SiO$_{2}$(101) (α-cristobalite, 4.9 single silanols/nm²), reaction O-SiMe2Cl* + H2O → O-SiMe2(OH)* + HCl (co-reactant's ligand exchange; following O-H* + SiMe2Cl2 → O-SiMe2Cl* + HCl; the grafted Si is bonded to one O of the surface), computational cell spanning 1.63 nm^2 by HSE06-D3(BJ)//r2SCAN+rVV10 => energy of the slab's lowest unoccupied state relative to the vacuum level after reaction and removal of any gas-phase product -1.24 eV
zinc-blende InP [F-43m], Si on In's site next to a vacancy of P, charge +1, Cs symmetry, local vibrational mode: the 4th highest of 5, in a phonon gap by r2SCAN => squared amplitude of the normalized mass-weighted eigenvector on a nearby In atom (3rd largest value among 3 such atoms) 0.02, angle between ⟨111⟩ and the displacement of the defect Si atom 22 °
gallium zinc oxide (amorphous, 1 Ga per 2 Zn), Zn atom (bonded to 4 O; 3.94 Å from the defect) at an O vacancy holding one H (charge -1; as H on metal; the missing O was bonded to 4 Zn; nearest metals Zn at 1.8 Å, Zn at 1.8 Å, Zn at 2.0 Å, Zn at 2.2 Å and Ga at 3.1 Å) by LAK on r2SCAN geometries (remark: such values missed their lab check; a learned potential made the glass; it may ionize in a larger cell; metals trap two of the electrons, and in HSE06 such forms are almost never as stable as charge +1) => ⁶⁷Zn quadrupole coupling constant (C_Q) -18.5 MHz
heavily doped InSb (F-43m) with 6.25% substitution of In by Mg ([Mg] = 9.0×10²⁰ cm⁻³), charge-neutral periodic doping, cell fixed to the undoped r2SCAN+rVV10 lattice, dopant site symmetry -43m by r2SCAN (remark: not checked against measurements) => mean bond distance between the magnesium atom and its first neighbours 2.784 Å, displacement Δr of Mg relative to the host lattice site 0.00 Å, average distance from the original host atom to its nearest neighbors before substitution 2.824 Å